[MACE-MPA-0 (machine-learned potential)] IrGa2O6 [Pnnm], +2% uniaxial strain along [100]: mean atomic volume = 11.3 Å³ per atom
[HSE06 hybrid DFT] MoNi4 [I4/m]: ΔHf = 0.10 eV/atom